Calculated properties

[HSE06] inverse spinel Zn2SnO4 (Imma, No. 74): complexity factor of the electrons in HSE06 = 1.0, density-of-states mass of the electrons in HSE06 = 0.26 mₑ, electron mass in HSE06, in the lightest direction = 0.26 mₑ, electron mass in HSE06, in the heaviest direction = 0.27 mₑ, assured complexity factor of the electrons in HSE06 = 1.0, assured density-of-states mass of the electrons in HSE06 = 0.26 mₑ